Calculated properties

SOGGA run on Cu₈Al, (100) thin film, slab thickness ca. 8 Å, Miller indices {110} referred to the underlying cubic lattice finished: work function Φ = 4.5 eV
r²SCAN run on TiNbMo₁₄ in Cmmm finished: electronic DOS in a window of about ±0.4 eV centered on the Fermi energy = 0.527 states/eV per atom